DFT (LDA) gives Pt$_{10}$CuNi [Imm2, #44] (remark: doubtful: it includes the strain energy of another functional's geometry) an E$_{f}$ of 0.0 eV atom⁻¹.
r²SCAN+SOC gives YRh4P3 [P4/mmm] an E$_{f}$ of -1.1 eV atom⁻¹.
MS0 gives Rb$_{2}$KIrO$_{6}$ [Fm-3m, #225] an E$_{f}$ of -1.1 eV atom⁻¹.
DFT-PBEsol gives NbRuC [P3m1, #156] an E$_{f}$ of -0.1 eV atom⁻¹.
DFT-HSE06 predicts that ordered Ba$_{0.75}$Ca$_{0.25}$ [P4/mmm, #123] (remark: doubtful: it includes the strain energy of another functional's geometry) has an E$_{f}$ of 0.0 eV atom⁻¹.
DFT-r2SCAN gives Zr$_{6}$CuP$_{2}$ [P-62m, #189] an E$_{f}$ of -0.8 eV atom⁻¹.
HSE06+D3(BJ) gives TeSe$_{2}$ [Cmmm, #65] (remark: doubtful: it includes the strain energy of another functional's geometry) an E$_{f}$ of 0.1 eV atom⁻¹.
DFT (LDA) gives FePdP [P4/nmm, #129] (remark: doubtful: it includes the strain energy of another functional's geometry) an E$_{f}$ of -0.6 eV atom⁻¹.
DFT-PBEsol predicts that YPtInAl4 [P4/mmm] has an E$_{f}$ of -0.6 eV atom⁻¹.
DFT-PBEsol gives HfMo$_{2}$VC$_{4}$ [P4/mmm, #123] an E$_{f}$ of -0.3 eV atom⁻¹.
DFT-r2SCAN predicts that Zn$_{4}$CuSi [P4/mmm, #123] has an E$_{f}$ of 0.1 eV atom⁻¹.
DFT (LDA) predicts that Mg$_{3}$SSe$_{2}$ [Immm, #71] has an E$_{f}$ of -1.4 eV atom⁻¹.
RPA@r²SCAN predicts that LaLi2InO4 [P-3m1] has an E$_{f}$ of -2.3 eV atom⁻¹.
SOGGA11 gives RuRhCdSn [F-43m, #216] an E$_{f}$ of -0.1 eV atom⁻¹.
DFT-PBEsol gives Ca$_{2}$MgPAs [Cmc2$_{1}$, #36] an E$_{f}$ of -1.1 eV atom⁻¹.
DFT (LDA) predicts that Rh$_{5}$Mg [Cmmm, #65] has an E$_{f}$ of -0.1 eV atom⁻¹.
DFT-HSE06 gives Sr2Pt2In [Immm] (remark: doubtful: it includes the strain energy of another functional's geometry) an E$_{f}$ of -0.9 eV atom⁻¹.
DFT-PBEsol predicts that MoAu$_{4}$ [R-3m, #166] has an E$_{f}$ of 0.1 eV atom⁻¹.
BEEF-vdW predicts that In$_{2}$PBi [P3m1, #156] has an E$_{f}$ of 0.0 eV atom⁻¹.
DFT (LDA) predicts that Ti$_{4}$AgInN$_{2}$ [P-6m2, #187] (remark: doubtful: it includes the strain energy of another functional's geometry) has an E$_{f}$ of -1.4 eV atom⁻¹.
DFT-HSE06 gives HfZr2AlC4 [Pmmm] (remark: doubtful: it includes the strain energy of another functional's geometry) an E$_{f}$ of -0.5 eV atom⁻¹.
PET-OMat-S (machine-learned potential) predicts that Ti2TaNbCu8 [C2/m, No. 12] has an E$_{f}$ of -0.1 eV atom⁻¹.
SevenNet-0 (machine-learned potential) predicts that BaBe$_{2}$PAs [I4mm, #107] (remark: doubtful: it relaxed to a cell whose proportions differ from the given one's by over 8%) has an E$_{f}$ of -0.7 eV atom⁻¹.
optB88-vdW predicts that LaPtP [I4$_{1}$md, #109] has an E$_{f}$ of -1.4 eV atom⁻¹.